Computed values

The (11-20) surface of GdHg$_{3}$ [P6$_{3}$/mmc, hexagonal] was studied in r2SCAN meta-GGA, where its E$_{vac}$ − E$_{F}$ equals 4.04 eV.
The (11-21) surface of LaIr3Ge2 [P6/mmm] was studied in r2SCAN meta-GGA, where its E$_{vac}$ − E$_{F}$ equals 4.29 eV.
The (210) surface of TiCuSi [Pnma] was studied in r2SCAN meta-GGA, where its E$_{vac}$ − E$_{F}$ equals 4.58 eV.
The (110) surface of TaMn$_{2}$B$_{4}$ [Immm, orthorhombic] was studied in r2SCAN meta-GGA, where its E$_{vac}$ − E$_{F}$ equals 4.48 eV.
Within r2SCAN meta-GGA, the (112) surface of CaPtIn$_{2}$ [Cmcm, orthorhombic] is found to have an E$_{vac}$ − E$_{F}$ of 3.87 eV.
The (111) surface of Zr3S4 [Cmmm] was studied in r2SCAN meta-GGA, where its E$_{vac}$ − E$_{F}$ equals 3.84 eV.
Within r2SCAN meta-GGA, the (101) surface of Nb$_{4}$CoSi [P4/mcc, tetragonal] (NM calculation) is found to have an E$_{vac}$ − E$_{F}$ of 4.09 eV.
Within r2SCAN meta-GGA, the (110) surface of B2 RuGa is found to have an E$_{vac}$ − E$_{F}$ of 4.73 eV.
The (11-22) surface of Sc2Fe3Al [P63/mmc] was studied in r2SCAN meta-GGA, where its E$_{vac}$ − E$_{F}$ equals 3.73 eV.
The (100) surface of ScNiSn [Pnma, orthorhombic] (NM calculation) was studied in r2SCAN meta-GGA, where its E$_{vac}$ − E$_{F}$ equals 2.93 eV.
The (100) surface of Sc2Zr [C2/m] was studied in r2SCAN meta-GGA, where its E$_{vac}$ − E$_{F}$ equals 2.85 eV.
The (105) surface of Ti$_{7}$Ni$_{3}$ [P4/mmm, tetragonal] (NM calculation) was studied in r2SCAN meta-GGA, where its E$_{vac}$ − E$_{F}$ equals 4.23 eV.
Within r2SCAN meta-GGA, the (101) surface of DyV$_{2}$Ga$_{4}$ [I4/mmm, tetragonal] is found to have an E$_{vac}$ − E$_{F}$ of 4.57 eV.
Within r2SCAN meta-GGA, the (10-10) surface of Co$_{3}$Si [P6$_{3}$/mmc, hexagonal] is found to have an E$_{vac}$ − E$_{F}$ of 4.73 eV.
Within r2SCAN meta-GGA, the (113) surface of HoPt$_{5}$Si [P4/mmm, tetragonal] is found to have an E$_{vac}$ − E$_{F}$ of 4.96 eV.
The (211) surface of Ni2B [I4/mcm] (no spin) was studied in r2SCAN meta-GGA, where its E$_{vac}$ − E$_{F}$ equals 5.23 eV.